Calculated properties

TaNbTiVO8 in Cm
functional: LDA
unit-cell parameter a: 12.28 angstrom
cell length b: 3.856 angstrom
lattice parameter c: 6.544 angstrom
density: 5.621 g/cm3
average nearest-neighbor distance: 1.878 angstrom
lattice angle β of the conventional cell: 107.3 degrees

Cd3ZnS4 in P3m1, -2.4% biaxial strain in the (0001) plane
functional: PBE
CBM effective mass: 0.13 m_0

Co4Ni3Cu in Pmmm, -1.5% [010] uniaxial strain
functional: LDA
unit-cell parameter a: 3.418 angstrom
cell length b: 3.460 angstrom
lattice parameter c: 6.841 angstrom
density: 9.758 g/cm3
average nearest-neighbor distance: 2.408 angstrom
minimum first-shell distance around Co: 2.406 angstrom

cubic caesium tin bromide, 0.5 GPa
functional: PBE+D3
CBM effective mass: 0.10 m_0

NaMnAs in P4/nmm, +2.4% biaxial strain parallel to (110)
functional: HSE06
total magnetic moment per atom: 0.00 μB per atom

LuCuNiGe2 in P4/nmm
functional: PBE
unit-cell parameter a: 4.008 angstrom
lattice parameter c: 10.16 angstrom

HgFeF4 in I4/mcm
functional: PBE+U
unit-cell parameter a: 5.470 angstrom
lattice parameter c: 11.04 angstrom

LiSbS2 in P3m1
functional: r²SCAN+D3(BJ)
theoretical smallest direct gap: 1.081 eV